* Zn17FeW18N36 in C2/m: r2SCAN largest atomic moment 3.31 μB, magnetisation 0.00 T, lead of parallel spins over the best other order -1 meV per magnetic atom